Simulation summary

Calculations on Cl-for-Si substitution at the (113) twin interface in TiSi2 with the C54 structure (substituting on the most compressed Si site, one solute atom per 0.72 nm², with a the shortest axis and c the longest) with r²SCAN (remark: not checked against measurements) yield a solute segregation energy, referenced to a substitutional site in bulk TiSi2 (negative values favour segregation) of -0.30 eV.